Task: estimate the HISS+SOC result for tetragonal GaAl4N2P3 [I-4m2, #119].
Answer: volume 15.5 Å³/atom